Simulation summary

HSE06 on r2SCAN geometries predicts that a Zn atom (bonded to 4 O; 2.72 Å from the defect) at interstitial H (charge +1; as a hydroxyl; nearest metals In at 2.5 Å, In at 2.7 Å, In at 2.7 Å, Zn at 2.7 Å and Ga at 2.7 Å) in amorphous phase of InGaZnO4 (3 K/ps quench) (remark: such values missed their lab check; a learned potential made the glass; the sign means little, as η is near 1) has a ⁶⁷Zn NQCC (C_Q) of -15.5 MHz. HSE06 on r2SCAN geometries predicts that a Zn atom (bonded to 3 O; to 4 O without the defect; 1.48 Å from the defect) at an O vacancy (charge 0; the missing O was bonded to 4 Zn; nearest metals Zn at 1.5 Å, Zn at 1.8 Å, Zn at 1.9 Å, Zn at 3.2 Å and Zn at 3.3 Å) in amorphous 1:1:4 indium-gallium-zinc oxide (remark: such values missed their lab check; a learned potential made the glass) has a ⁶⁷Zn NQCC (C_Q) of 11.9 MHz. LAK on r2SCAN geometries predicts that a Zn atom (bonded to 4 O; 3.94 Å from the defect) at an O vacancy (charge 0; the missing O was bonded to 2 Ga and 2 Zn; nearest metals Ga at 1.4 Å, Ga at 1.6 Å, Zn at 2.1 Å, Zn at 2.6 Å and Ga at 3.4 Å) in amorphous Ga-Zn oxide (Ga:Zn = 2:1) (remark: such values missed their lab check; a learned potential made the glass) has a ⁶⁷Zn NQCC (C_Q) of 9.1 MHz. r2SCAN meta-GGA gives a Zn atom (bonded to 5 O; to 4 O without the defect; 2.14 Å from the defect) at interstitial H (charge -1; as a hydroxyl; nearest metals Zn at 2.2 Å, Zn at 2.4 Å, In at 2.6 Å, In at 2.6 Å and In at 2.7 Å) in amorphous In-Zn oxide (In:Zn = 1:1) (remark: such values missed their lab check; a learned potential made the glass; metals trap two of the electrons, and in HSE06 such forms are almost never as stable as charge +1; includes a lasting rearrangement of the glass) a ⁶⁷Zn NQCC (C_Q) of 15.1 MHz and an electric field gradient asymmetry parameter of 0.37. LAK on r2SCAN geometries gives a Zn atom (bonded to 4 O; to 5 O without the defect; 2.46 Å from the defect) at interstitial H (charge -1; as a hydroxyl; nearest metals Zn at 2.5 Å, In at 2.6 Å, Ga at 2.6 Å, Zn at 2.6 Å and Zn at 2.7 Å) in amorphous 2:1:2 indium-gallium-zinc oxide (remark: such values missed their lab check; a learned potential made the glass; it may ionize in a larger cell; metals trap two of the electrons, and in HSE06 such forms are almost never as stable as charge +1; the sign means little, as η is near 1) a ⁶⁷Zn NQCC (C_Q) of 22.3 MHz. r2SCAN meta-GGA predicts that a Zn atom (neighbours O at 1.98, 2.00 and 2.01 Å; H at 1.64 Å; nearest metal Zn at 2.96 Å; 1.64 Å from the defect) at interstitial H (charge -1; as H on metal; nearest metals Zn at 1.6 Å, In at 2.0 Å, In at 2.4 Å, Zn at 2.8 Å and Ga at 3.7 Å) in amorphous 2:1:1 indium-gallium-zinc oxide (remark: such values missed their lab check; a learned potential made the glass; usually not the lowest form at this charge; includes a lasting rearrangement of the glass) has a ⁶⁷Zn NQCC (C_Q) of 12.7 MHz and an electric field gradient asymmetry parameter of 0.28. LAK on r2SCAN geometries predicts that a Zn atom (bonded to 4 O; 3.69 Å from the defect) at an O vacancy (charge +2; the missing O was bonded to 1 In and 3 Zn; nearest metals In at 2.1 Å, Zn at 2.3 Å, Zn at 2.7 Å, Zn at 3.1 Å and Zn at 3.2 Å) in amorphous In-Zn oxide (In:Zn = 1:3) (remark: such values missed their lab check; a learned potential made the glass) has a ⁶⁷Zn NQCC (C_Q) of 24.8 MHz. LAK on r2SCAN geometries gives a Zn atom (bonded to 4 O; 3.39 Å from the defect) at an O vacancy (charge 0; the missing O was bonded to 2 Ga and 1 Zn; nearest metals Ga at 1.6 Å, Ga at 1.6 Å, Zn at 2.9 Å, Zn at 3.4 Å and Zn at 3.4 Å) in amorphous gallium zinc oxide with an atomic Ga:Zn ratio of 1:2 (remark: such values missed their lab check; a learned potential made the glass; includes a lasting rearrangement of the glass) a ⁶⁷Zn NQCC (C_Q) of 17.5 MHz.